compound  case  theory  remark  quadrupole coupling C_Q of ¹⁷O [MHz]
amorphous InGaZnO4 cooled from the melt at 3 K/ps  O atom (bonded to 1 In and 2 Zn; 3.37 Å from the defect) at interstitial H (charge -1; as a hydroxyl; nearest metals Ga at 2.4 Å, Zn at 2.5 Å, Zn at 2.9 Å, Zn at 2.9 Å and Ga at 3.1 Å)  LAK on r2SCAN geometries  such values missed their lab check; a learned potential made the glass; metals trap two of the electrons, and in HSE06 such forms are almost never as stable as charge +1; the sign means little, as η is near 1  3.66